Simulation summary

At the HSE06 on r²SCAN geometries level, an In atom (bonded to 6 O at 2.15 to 2.21 Å) in amorphous In-Ga oxide (In:Ga = 3:1) (defect-free, quenched sample 8) (remark: such values missed their lab check, which had only other elements; a learned potential made the glass; the sign means little, as η is near 1) shows a QCC C_Q for In-115 of 111 MHz.